First-principles data

When Cu2In2Sb in P-3m1 is calculated with WC, the electronic density of states near the Fermi level (within about 0.2 eV) is 0.422 states/eV per atom.
When ordered Hg0.2Zn0.8Te in R3m, #160 (under an applied pressure of 2 GPa) is calculated with Stillinger-Weber (force field) (remark: without LO-TO splitting), the highest phonon wavenumber at q = 0 (without LO–TO splitting) is 285 cm⁻¹.
When VTiZr2N4 in P3m1, #156 (using the Zr2TiNbN4 cell parameters) is calculated with WC, the computed VBM–CBM gap is 0.00 eV.
We ran GW (G0W0@PBEsol) on Hg2Li2RbCsSe4 in Cmm2, #35 (using the CsRbLi2Hg2Te4 cell parameters) and found that its computed VBM–CBM gap is 3.05 eV.
When TaLa2NaS4O2 in P1, #1 is calculated with r2SCAN+D3(BJ)-ATM, the direction-averaged hole mass mh (harmonic mean) is 0.863 m0.
When PtScLiSi in F-43m, #216 (+2% biaxial (001) strain at constant perpendicular cell length) is calculated with DFT (r2SCAN), the elastic strain energy is 9.529 meV atom⁻¹ and the average in-plane stress (tensile positive) is 5.333 GPa.
We ran B3PW91 on PdK2O2 in Immm, #71 and found that its computed direct gap Eg,dir is 3.716 eV.
We ran DFT (PBEsol) on RbPbIrH6 in P3m1 (remark: without LO-TO splitting) and found that its highest phonon wavenumber at q = 0 (without LO–TO splitting) is 2024 cm⁻¹.
When RhSc3S6 in R-3 is calculated with DFT (PBEsol) (remark: doubtful), the static dielectric constant ε0 is 24.3.
We ran SevenNet-0+D3(BJ) (machine-learned potential) on La4Te3SeCl4 in Fmm2, #42 and found that its V/N is 33.5 Å^3/atom.
We ran hybrid DFT (HSE06) on In3O2 in R-3m, #166 and found that its lowest zone-centre optic mode frequency (negative when imaginary) is -80.09 cm⁻¹.
When SrYInSnO6 in R3 is calculated with DFT (LDA), the average electron effective mass is 0.32 m0.